Calculated properties

InGaAlP3 (space group P21), thallium replacing indium, 1 in 8
functional: GW (G₀W₀@r²SCAN)
calculated maximum gap around the Fermi energy: 2.082 eV
calculated electronic gap between occupied and empty levels: 2.082 eV

Zr4ZnGaC2 (space group P-6m2), niobium replacing zirconium (site 1 of 2), 1 in 16
functional: r²SCAN+D3(BJ)-ATM
energy of substitution: 0.21 eV

Y3Sc2(0 0 1) surface (space group C2/c), 12.4 Å film
functional: DFT (PBEsol)
workfunction: 3.17 eV

A15 Nb3Ge (space group Pm-3n), potassium replacing niobium, 1 in 24
functional: DFT (PBEsol)
D(E) averaged from about 0.4 eV below to about 0.4 eV above EF: 0.941 states/eV per atom

BaLaNO(11-20) surface (space group R3m), 5.7 Å film
functional: MACE-MPA-0 (machine-learned potential)
surface energy γ: 0.94 J/m2

InAl2As2Sb(1 0 0) surface (space group I-4m2), 4.2 Å film
functional: DFT (LDA)
remark: doubtful: it includes the strain energy of another functional's geometry
surface energy γ: 0.62 J/m2

YbRu2Ge2(1 0 0) surface (space group I4/mmm), 4.2 Å film
functional: DFT (r2SCAN)
workfunction: 4.36 eV

ordered Ta0.5Nb0.5W (space group P4/mmm), zirconium replacing niobium, 1 in 8
functional: r²SCAN-L
D(E) averaged from about 0.4 eV below to about 0.4 eV above EF: 0.832 states/eV per atom

Rb2TaCl6(1 1 1) surface (space group Fm-3m), 11.5 Å film
functional: DFT (LDA)
remark: doubtful: it includes the strain energy of another functional's geometry
surface energy γ: 0.19 J/m2

Ca3Zn4(0 1 0) surface (space group Immm), 8.8 Å film
functional: hybrid DFT (HSE06)
remark: doubtful: it includes the strain energy of another functional's geometry
surface energy γ: 0.80 J/m2

Ba2MgBi2(1 1 0) surface (space group Cmc21), 9.6 Å film
functional: MACE-MPA-0+D3(BJ) (machine-learned potential)
surface energy γ: 0.75 J/m2

VNiGe(0 0 1) surface (space group P21/m), 6.7 Å film
functional: DFT (r2SCAN)
mean nearest-neighbor separation: 2.520 Å
slab thickness between the outermost nuclei: 5.014 Å
shortest nearest-neighbor distance: 2.504 Å

EuPtGe(0 0 1) surface (space group P213), 12.9 Å film
functional: DFT (PBEsol)
net spin moment: 2.30 μB per atom

ordered Na0.75Li0.25I (space group Cmmm), lead replacing sodium (site 2 of 2), 1 in 12
functional: DFT (LDA)
net spin magnetisation per cell: 1 Bohr magnetons
largest local magnetic moment (spin contribution): 0.640 Bohr magnetons

NbWMo2(1 0 0) surface (space group Immm), 11.1 Å film
functional: DFT (r2SCAN)
mean nearest-neighbor separation: 2.638 Å
slab thickness between the outermost nuclei: 9.712 Å
shortest nearest-neighbor distance: 2.457 Å

HfTi2Te6 (space group P-31m)
functional: PBEsol+DMFT
long-time d-shell moment in the paramagnet (maximum over sites): 0.116 Bohr magnetons
maximum instantaneous local moment of a d shell: 1.533 Bohr magnetons
quasi-particle mass in units of the bare band mass: 1.128

TaTiW2Mo2 (space group I4/mmm)
functional: DFT (r2SCAN)
ρ: 13.63 g cm⁻³
mean nearest-neighbor separation: 2.733 Å
lattice parameter along the a axis: 4.490 Å
lattice constant c: 19.05 Å
mean separation ⟨d⟩ between tungsten and its 8 closest neighbors: 2.743 Å
mean separation ⟨d⟩ between titanium and its 8 closest neighbors: 2.740 Å

V4Cr5(1 0 0) surface (space group I4/mmm), 8.6 Å film
functional: hybrid DFT (HSE06)
remark: doubtful: it includes the strain energy of another functional's geometry
surface energy γ: 3.72 J/m2

Cu2SnBr6 (space group R-3), two-dimensional (2D) nanosheet, 4 layers
functional: r²SCAN+D3(BJ)
ionization potential (IP): 5.97 eV

WP2 (space group Cmc21)
functional: DFT (r2SCAN)
D(E) averaged from about 0.4 eV below to about 0.4 eV above EF: 0.168 states/eV per atom

HfSn4SSe9 (space group Cm)
functional: rev-vdW-DF2
remark: doubtful: it includes the strain energy of another functional's geometry
formation energy: -0.49 eV atom⁻¹

TiNbZn6 (space group P4/mmm)
functional: DFT (r2SCAN)
mean atomic volume: 14.7 Å3/atom

L12 FePd3 (space group Pm-3m)
functional: DFT (r2SCAN)
D(E) averaged from about 0.4 eV below to about 0.4 eV above EF: 0.727 states/eV per atom
spin polarization around the Fermi energy: -43.32 %
largest local magnetic moment (spin contribution): 3.582 Bohr magnetons
experiment: ordered moment = 2.73 μB (AuCu3 type, for Fe, literature value, atomic order possibly incomplete)

MnPt2Se6, two-dimensional (2D) nanosheet
functional: DFT (PBEsol)
largest local magnetic moment (spin contribution): 3.000 Bohr magnetons